DFT results

At the r2SCAN meta-GGA level, Na on Zn's site in MgZnO2 [Pmc21] (an ordered alloy) shows a Bader charge of the Na atom in charge state -1 of 0.84 e.